DFT results

Cl on a Ni site at the Σ5 (210)[001] symmetric tilt grain boundary of CaF2-type NiSi2 (1 solute atom per 1.30 nm²) was studied in r²SCAN (remark: not checked against measurements; the solute relaxes over 1 Å off that site), where its E_seg at the most stable segregation site, relative to a substitutional site in bulk NiSi2 (negative if bound) equals -3.58 eV.